gas-phase reaction Ni(EtCp)2 → Ni(EtCp) + EtCp | a collision-limit estimate on PBE0-D3(BJ) with Lindemann falloff (remark: not checked against measurements) | log10 of an upper bound on the rate constant in s⁻¹ (300 °C, in 100 Pa of N2): -10.6
gas-phase reaction Hf(N(CH3)2)3Cp → Hf(N(CH3)2)3 + Cp | a collision-limit estimate on ωB97M-V//PBE0-D3(BJ) with Lindemann falloff (remark: not checked against measurements) | log10 of an upper bound on the rate constant in s⁻¹ (300 °C, in 100 Pa of N2): -18.4
gas-phase reaction Ti(CH3CH(CH3)O)4 → Ti(CH3CH(CH3)O)3 + CH3CH(CH3)O | a collision-limit estimate on r2SCAN-D4//PBE0-D3(BJ) with Lindemann falloff (remark: not checked against measurements) | log10 of an upper bound on the rate constant in s⁻¹ (300 °C, in 100 Pa of N2): -14.9
gas-phase reaction Ir(hfac)(CO)2 → Ir(CF3)(CO)2 + CF3C(O)CHCO, hfac: hexafluoroacetylacetonate | transition-state theory on PBE0-D3(BJ) with Lindemann falloff (remark: the same calculation in ωB97M-V missed its lab check on main-group rates; the saddle lies below the separated products; a bond opens before this saddle, over an unknown barrier) | log10 of an upper bound on the rate constant in s⁻¹ (300 °C, in 100 Pa of N2): -9.9
gas-phase reaction PtCl2 → PtCl + Cl | a collision-limit estimate on CCSD(T)//PBE0-D3(BJ) with Lindemann falloff (remark: not checked against measurements; the program warned about an electronic state; spin-orbit coupling is treated only roughly) | log10 of an upper bound on the rate constant in s⁻¹ (300 °C, in 100 Pa of N2): -19.9
gas-phase reaction SiBr(CH3)3 → SiBr(CH3)2 + CH3 | a collision-limit estimate on ωB97M(2)//PBE0-D3(BJ) with Lindemann falloff (remark: not checked against measurements) | log10 of an upper bound on the rate constant in s⁻¹ (300 °C, in 100 Pa of N2): -16.7
gas-phase reaction Al(Me-amd)(CH3)2 → Al(CH3)2 + Me-amd, Me-amd: N,N'-dimethylacetamidinate | a collision-limit estimate on CCSD(T)//PBE0-D3(BJ) with Lindemann falloff (remark: not checked against measurements; the program warned about an electronic state) | log10 of an upper bound on the rate constant in s⁻¹ (300 °C, in 100 Pa of N2): -27.6
gas-phase reaction Al(N(CH3)2)2(MeCp) → Al(cyclo[C(CH2)CHCHCHCH])(N(CH3)2) + HN(CH3)2 | transition-state theory on ωB97M(2)//PBE0-D3(BJ) with Lindemann falloff (remark: the same calculation in ωB97M-V missed its lab check on main-group rates; the saddle lies below the separated products) | log10 of an upper bound on the rate constant in s⁻¹ (300 °C, in 100 Pa of N2): -1.9
gas-phase reaction AlBr2I → AlBrI + Br | a collision-limit estimate on r2SCAN-D4//PBE0-D3(BJ) with Lindemann falloff (remark: not checked against measurements) | log10 of an upper bound on the rate constant in s⁻¹ (300 °C, in 100 Pa of N2): -22.1
gas-phase reaction CH3CH2C(O)CHCHCCH → CH2C(O)CHCHCCH + CH3 | a collision-limit estimate on ωB97M-V//PBE0-D3(BJ) with Lindemann falloff (remark: not checked against measurements) | log10 of an upper bound on the rate constant in s⁻¹ (300 °C, in 100 Pa of N2): -13.2
gas-phase reaction Ru(CH2CHCH2)2(cod) → Ru(CH2CHCH2)(cod) + CH2CHCH2, cod: 1,5-cyclooctadiene | a collision-limit estimate on CCSD(T)//PBE0-D3(BJ) with Lindemann falloff (remark: not checked against measurements; the program warned about an electronic state) | log10 of an upper bound on the rate constant in s⁻¹ (300 °C, in 100 Pa of N2): -3.4
the gas-phase reaction TaF3 → TaF2 + F | a collision-limit estimate on r2SCAN-D4//PBE0-D3(BJ) with Lindemann falloff (remark: not checked against measurements; a ground state's spin is unsure; the products need a change of spin) | log10 of an upper bound on the rate constant in s⁻¹ (300 °C, in 100 Pa of N2): -41.8
gas-phase reaction ZnI2 → ZnI + I | a collision-limit estimate on r2SCAN-D4//PBE0-D3(BJ) with Lindemann falloff (remark: not checked against measurements) | log10 of an upper bound on the rate constant in s⁻¹ (300 °C, in 100 Pa of N2): -16.4
gas-phase reaction CoO → Co + O | a collision-limit estimate on CCSD(T)//PBE0-D3(BJ) with Lindemann falloff (remark: not checked against measurements; a large T1 diagnostic; the program warned about an electronic state) | log10 of an upper bound on the rate constant in s⁻¹ (300 °C, in 100 Pa of N2): -27.1
gas-phase reaction AlH2(Me-amd) → AlH(Me-amd) + H, Me-amd: N,N'-dimethylacetamidinate | a collision-limit estimate on ωB97M(2)//PBE0-D3(BJ) with Lindemann falloff (remark: not checked against measurements) | log10 of an upper bound on the rate constant in s⁻¹ (300 °C, in 100 Pa of N2): -16.5
gas-phase reaction Sc(MeCp)3 → Sc(MeCp)2 + MeCp | a collision-limit estimate on r2SCAN-D4//PBE0-D3(BJ) with Lindemann falloff (remark: not checked against measurements) | log10 of an upper bound on the rate constant in s⁻¹ (300 °C, in 100 Pa of N2): -4.7